Calculated properties

FePd5, (010) thin film, ca. 11 Å thick, outermost palladium exchanged for platinum by DFT-r2SCAN (remark: doubtful) → mean density of states in a window of roughly ±0.2 eV centred on EF 0.712 states/eV per atom
(0 0 1)-oriented HfVGe surface in #129, slab thickness = 7.2 Å by DFT-r2SCAN → mean density of states in a window of roughly ±0.2 eV centred on EF 1.359 states/eV per atom
MnNi3Zn2 in P-3m1, (10-10) surface, 10.4 Å film by DFT-PBEsol → mean density of states in a window of roughly ±0.2 eV centred on EF 0.526 states/eV per atom, degree of spin polarisation around EF -6.14 %, largest local spin magnetic moment μ_spin 3.767 μB
ScZr2Zn6 in P6/mmm, (10-10) surface, 12.8 Å film by DFT-HSE06 → mean density of states in a window of roughly ±0.2 eV centred on EF 0.724 states/eV per atom